DFT results

compound & case & method & electron work function [eV] & expt. \\
\hline
(0001) C40 NbSi₂ surface & slab thickness = 11.0 Å & RPBE & 4.0 & NbSi2 (P6222): work function 4.19 eV (298 K) \\
C & B substituting for C in a sheet, under +2% of biaxial strain in its plane, 3.12% B & r2SCAN & 5.2 & - \\
InTe & (110)-cut slab, thickness of about 11 Å, with substitution of the outermost In by Pb & PBE & 4.0 & - \\
NiAl & (110)-cut slab, slab thickness of about 12 Å & PBEsol & 4.8 & - \\